compound & theory & remark & adsorption energy at the step's foot, from the free atom (negative if bound) [eV] \\
\hline
a single Ti adatom at an A step (with a square microfacet) of Re(0001) & RPBE & the same calculation in r2SCAN+rVV10 missed its lab check on metal adatoms & -5.856 \\
a single Cu adatom at a B step (with a triangular microfacet) of Zr(0001) & RPBE & the same calculation in r2SCAN+rVV10 missed its lab check on metal adatoms; the program warned about an electronic state; the slab's magnetism may be an artefact & -3.432 \\
single Pt atom adsorbed at an A-type, square-microfaceted step of Al(111) & RPBE & the same calculation in r2SCAN+rVV10 missed its lab check on metal adatoms; the adatom is metastable, as it's lower once it enters or rearranges the surface & -6.563 \\
one Pd adatom at the triangular-microfaceted B step of the Pt(111) surface & RPBE & the same calculation in r2SCAN+rVV10 missed its lab check on metal adatoms; the program warned about an electronic state & -2.995 \\
one Ni adatom at the triangular-microfaceted B step of the Mg(0001) surface & RPBE & the same calculation in r2SCAN+rVV10 missed its lab check on metal adatoms; the adatom is metastable, as it's lower once it enters or rearranges the surface & -3.529 \\
single Rh atom adsorbed at an A-type, square-microfaceted step of Au(111) & r²SCAN+rVV10 & this method missed its lab check on metal adatoms; the adatom is metastable, as it's lower once it enters or rearranges the surface & -4.179 \\
one Bi adatom at the triangular-microfaceted B step of the Ag(111) surface & RPBE & the same calculation in r2SCAN+rVV10 missed its lab check on metal adatoms & -2.476 \\
one Ni adatom at the triangular-microfaceted B step of the Ru(0001) surface & GGA-PBEsol & the same calculation in r2SCAN+rVV10 missed its lab check on metal adatoms & -5.320 \\
one Ti adatom at the triangular-microfaceted B step of the Co(0001) surface & r²SCAN+rVV10 & this method missed its lab check on metal adatoms & -5.433 \\
a single Pt adatom at an A step (with a square microfacet) of Zn(0001) & RPBE & the same calculation in r2SCAN+rVV10 missed its lab check on metal adatoms; the adatom is metastable, as it's lower once it enters or rearranges the surface & -5.156 \\
single Fe adatom at a close-packed step on the V(110) surface & RPBE & the same calculation in r2SCAN+rVV10 missed its lab check on metal adatoms; the adatom is metastable, as it's lower once it enters or rearranges the surface; the program warned about an electronic state; functionals disagree on its spin & -4.338 \\
a single Ni adatom at an A step (with a square microfacet) of Cu(111) & RPBE & the same calculation in r2SCAN+rVV10 missed its lab check on metal adatoms & -3.361 \\